Computed values

Within r2SCAN meta-GGA, S₄Te₂Zr₃ (space group No. 164) (+1% biaxial (0001) strain at constant perpendicular cell length) is found to have an electronic density of states near the Fermi level (within about 0.2 eV) of 0.177 states/eV per atom.

Within DFT (PBEsol), CNRuTi₃ (space group No. 44) is found to have an electronic density of states near the Fermi level (within about 0.2 eV) of 0.724 states/eV per atom, a polycrystalline shear modulus in the Voigt-Reuss-Hill approximation of 97.69 GPa, a Hill Young's modulus EH of 249.6 GPa, a direction-averaged Drude plasma frequency of 2.823 eV, a direction-averaged resistivity scaling figure of merit (ρ0λ) of 13.60 10⁻¹⁶ Ω m² and a VRH Poisson's ratio of 0.278.

Within DFT (PBEsol), CGaMn₂ MAX phase (space group No. 194) is found to have an electronic density of states near the Fermi level (within about 0.2 eV) of 0.624 states/eV per atom, a spin polarization near the Fermi level of -21.02 %, a polycrystalline shear modulus in the Voigt-Reuss-Hill approximation of 101.6 GPa, a Hill Young's modulus EH of 257.3 GPa, an elastic constant C11 of 296.2 GPa and an elastic constant C12 of 114.4 GPa.

AsBaGeRu₂ (space group No. 107) was studied in optB86b-vdW, where its electronic density of states near the Fermi level (within about 0.2 eV) equals 0.462 states/eV per atom.

AgPd₂W (space group No. 123) ((001) in-plane biaxial strain of +0.75%) was studied in DFT (PBEsol), where its electronic density of states near the Fermi level (within about 0.2 eV) equals 0.447 states/eV per atom, its ⟨vF⟩ equals 5.674 10⁵ m/s, its strain energy per atom equals 1.586 meV atom⁻¹ and its avg. in-plane stress (+ = tension) equals 2.335 GPa.

Mo4Ir3Pt (space group Fmm2) was studied in HSE06 hybrid DFT, where its electronic density of states near the Fermi level (within about 0.2 eV) equals 0.474 states/eV per atom.

NZnZr₂ (space group No. 194) was studied in WC, where its electronic density of states near the Fermi level (within about 0.2 eV) equals 0.474 states/eV per atom.

NbO (niobium(II) oxide) (space group No. 221) (-1% uniaxial strain parallel to [111]) was studied in LAK, where its electronic density of states near the Fermi level (within about 0.2 eV) equals 0.331 states/eV per atom, its strain energy per atom equals 1.302 meV atom⁻¹ and its axial stress under uniaxial loading (tensile positive) equals -2.964 GPa.

AsMnRu₂ (space group No. 225) was studied in DFT-LDA, where its electronic density of states near the Fermi level (within about 0.2 eV) equals 0.647 states/eV per atom, its ⟨vF⟩ equals 3.149 10⁵ m/s, its spin polarization near the Fermi level equals 81.80 % and its largest local spin magnetic moment μ_spin equals 3.128 μ_B.

Within SCAN, HfAu2In (space group Fm-3m) is found to have an electronic density of states near the Fermi level (within about 0.2 eV) of 0.290 states/eV per atom.

Within r2SCAN meta-GGA, AuMg₂Zn₃ (space group No. 166) is found to have an electronic density of states near the Fermi level (within about 0.2 eV) of 0.243 states/eV per atom, a direction-averaged Drude plasma frequency of 6.424 eV, a ħω_p,ab of 6.371 eV, an unscreened plasma frequency along c of 6.529 eV, a direction-averaged resistivity scaling figure of merit (ρ0λ) of 13.31 10⁻¹⁶ Ω m² and a basal-plane resistivity scaling figure of merit (ρ0λ) of 13.50 10⁻¹⁶ Ω m².

CrNa₂Se₄Ti (space group No. 10) was studied in r2SCAN+SOC (remark: doubtful), where its electronic density of states near the Fermi level (within about 0.2 eV) equals 0.379 states/eV per atom.

Within vdW-DF-cx, AlTa₅ (space group No. 65) is found to have an electronic density of states near the Fermi level (within about 0.2 eV) of 0.923 states/eV per atom.

Within HSE03, GePb₂Sn (space group No. 156) (-2.4% biaxial (0001) strain at constant perpendicular cell length) is found to have an electronic density of states near the Fermi level (within about 0.2 eV) of 0.120 states/eV per atom, a strain energy per atom of 12.05 meV atom⁻¹ and an avg. in-plane stress (+ = tension) of -2.431 GPa.

Ba₃Si₅ (space group No. 189) was studied in DFT (PBEsol), where its electronic density of states near the Fermi level (within about 0.2 eV) equals 0.361 states/eV per atom, its polycrystalline shear modulus in the Voigt-Reuss-Hill approximation equals 32.54 GPa, its Hill Young's modulus EH equals 78.46 GPa, its elastic constant C11 equals 91.34 GPa, its elastic constant C12 equals 22.60 GPa and its elastic constant C13 equals 25.26 GPa.

AlZr₃ (space group No. 25) (lattice parameters set to MgZr₃ values) was studied in r2SCAN+SOC, where its electronic density of states near the Fermi level (within about 0.2 eV) equals 0.987 states/eV per atom and its ⟨vF⟩ equals 2.441 10⁵ m/s.